crystal; space group; case; method; remark; average DOS within approximately ±0.2 eV of the Fermi level [states/eV per atom]; spin polarization around the Fermi energy [%]
LaErPAs; R3m; +1.5% uniaxial strain along [0001]; DFT-PBE; doubtful; 0.875; -65.58